{"compound": "cubic Ag3Si5As6", "space_group": "I-43m, no. 217", "method": "r²SCAN+rVV10", "V/N [Å3/atom]": 21}